First-principles data

[HSE06 with spin–orbit coupling] ZnCdSe (Zn fraction 0.5625)/MgSe heterojunction on InP(001): conduction band lineup (second layer measured from the first layer) = 0.884 eV, valence band lineup (first layer measured from the second layer) = 0.864 eV, calculated bandgap of the first layer = 1.78 eV, calculated bandgap of the second layer = 3.52 eV
[HSE06 with spin–orbit coupling] Al0.3125Ga0.6875As0.6875P0.3125/In0.5Al0.5As0.25P0.75 on GaAs(001): conduction band lineup (second layer measured from the first layer) = -0.0845 eV, valence band lineup (first layer measured from the second layer) = 0.323 eV, calculated bandgap of the first layer = 1.87 eV, calculated bandgap of the second layer = 2.11 eV